First-principles data

According to DFT-r2SCAN, monoclinic Cr2La2Si2N [C2/m] has a states at the Fermi level of 0.20 per eV per atom.